First-principles data

With r2SCAN+rVV10, we obtain for Y2O2IBr (space group P4mm, #99) a volume of 21.9 Å³ per atom.